Calculated properties

Q: What does DFT-PBEsol give for C₂SV₄Zn (space group P-6m2, hexagonal)?
A: The wavenumber of the lowest-lying optical phonon at the Brillouin zone centre (negative if imaginary) is 105.0 cm^-1.

Q: What does DFT-PBEsol give for a (0 1 0) slab of AgAuNi₂Sn₄ (space group C2/m, monoclinic) (4.1 Å film) (remark: doubtful)?
A: The DOS within ~0.2 eV of E_F is 0.545 states/eV per atom.

Task: estimate the hybrid DFT (HSE06) result for CaPb₄Te₅ (space group I4/m, tetragonal).
Answer: formation energy from the elements -0.74 eV/atom

Q: What does DFT (r2SCAN) give for C₆Sc₈Ti (space group P1, triclinic) (close pair)?
A: The DOS within ~0.4 eV of E_F is 0.626 states/eV per atom.

Task: estimate the DFT (r2SCAN) result for a neutral missing Cs atom in Cs₂F₆KTi (space group Fm-3m, cubic) (30-atom cell).
Answer: DOS within ~0.4 eV of E_F 0.251 states/eV per atom, DOS spin polarization near E_F 99.85 %, total spin moment m_s of the cell 2 μ_B and largest local spin magnetic moment μ_spin 0.661 μ_B

Task: estimate the r2SCAN+SOC result for a Ga-for-Sn substitution in Pt₂Se₈SnTi (space group P3m1, trigonal) (1 in 4).
Answer: DOS within ~0.4 eV of E_F 0.256 states/eV per atom

Q: What does DFT (r2SCAN) give for Ca₃CuMgSe₅ (space group Imm2, orthorhombic)?
A: The average distance from Ca to its 6 nearest neighbors is 2.905 Å.

Task: estimate the rMS-RPBEl result for Cu₂Nb (space group P6/mmm, hexagonal) (remark: doubtful).
Answer: DOS within ~0.4 eV of E_F 0.311 states/eV per atom

Task: estimate the PET-OMAD-S (machine-learned potential) result for a Cd-for-Sn substitution in Cu₂Sn (space group P4/nmm, tetragonal) (1 in 8).
Answer: substitution energy E_sub 0.41 eV

Q: What does LDA+U give for a nanosheet of INpO (space group P4/nmm, tetragonal) (3 layers)?
A: The electron affinity is 3.61 eV.

Task: estimate the optB88-vdW result for Ca₂SrTe₃ (space group Immm, orthorhombic) (remark: doubtful: it includes the strain energy of another functional's geometry).
Answer: formation energy from the elements -1.78 eV/atom

Task: estimate the DFT-PBEsol result for ordered Ta₀.₅Nb₁.₅CN (space group P-6m2, hexagonal) (remark: without LO-TO splitting).
Answer: ω_max(Γ) 740 cm^-1

Task: estimate the DFT (LDA) result for monazite-type lanthanum orthovanadate (remark: doubtful: it includes the strain energy of another functional's geometry).
Answer: formation energy from the elements -3.27 eV/atom

Task: estimate the DFT (r2SCAN) result for a (11-20) slab of AlCu₂Sc₄Zn (space group R-3m, rhombohedral) (4.6 Å film).
Answer: DOS within ~0.2 eV of E_F 0.934 states/eV per atom

Task: estimate the MS-B86bl result for a (1 0 0) slab of NbSi₂Ta₂ (space group P4/mbm, tetragonal) (13.4 Å film) (remark: doubtful: it includes the strain energy of another functional's geometry).
Answer: specific surface energy 2.50 J/m^2

Task: estimate the DFT-PBEsol result for ordered CdSe₀.₆Te₀.₄ (space group I-4m2, tetragonal).
Answer: lattice constant a 4.427 Å and c 31.07 Å

Q: What does OFR2 give for Al₃Cu₂ (space group P-3m1, trigonal)?
A: The DOS within ~0.4 eV of E_F is 0.252 states/eV per atom.

Q: What does DFT-PBEsol give for a neutral missing Ag atom (next to 10 Ag and 2 Rh) in Ag₈Rh (space group I4/mmm, tetragonal) (27-atom cell)?
A: The DOS within ~0.4 eV of E_F is 0.505 states/eV per atom.

Q: What does r2SCAN+SOC give for a (10-10) slab of InPtSr (space group P-62m, hexagonal) (6.6 Å film) (remark: doubtful)?
A: The DOS within ~0.2 eV of E_F is 0.426 states/eV per atom.

Q: What does DFT (r2SCAN) give for CSi₇ (space group C2/m, monoclinic)?
A: The mass per unit volume is 2.330 g/cm^3, the nearest-neighbor distance averaged over all atoms is 2.166 Å and the average distance from C to its 6 nearest neighbors is 2.173 Å.

Q: What does DFT (r2SCAN) give for a neutral missing Hf atom (next to 6 C) in AlCHf₃N (space group P-3m1, trigonal) (48-atom cell, from the pure elements)?
A: The ΔE_f is 7.66 eV.

Q: What does DFT (r2SCAN) give for Al₅Ni₂Zr (space group I4/mmm, tetragonal)?
A: The DOS within ~0.2 eV of E_F is 0.296 states/eV per atom.

Task: estimate the vdW-DF3-opt2 result for a (1 0 0) slab of ordered Rb₀.₅Li₀.₅Br (space group Immm, orthorhombic) (10.7 Å film).
Answer: electron affinity 2.36 eV

Q: What does DFT-PBEsol give for a (1 0 0) slab of ordered Mg₀.₄Zn₀.₆S₀.₈Se₀.₂ (space group I-4m2, tetragonal) (5.8 Å film)?
A: The electron affinity is 3.55 eV.